Cs2MnCl4Br2 [I4/mmm] | AM05+U+SOC | magnetic moment: 0.34 μB per atom